Simulation summary

Within r2SCAN+rVV10, quasi-harmonic to first order, Ta3Te2 [I4/mmm] is found to have an average Grüneisen parameter at 300 K (r2SCAN) of 0.82.
Within r2SCAN, quasi-harmonic to first order, V2OF5 [P1] is found to have an average Grüneisen parameter at 300 K (r2SCAN) of 0.42 and a constant-volume thermal pressure coefficient at 300 K from the r2SCAN functional of 1.11 MPa/K.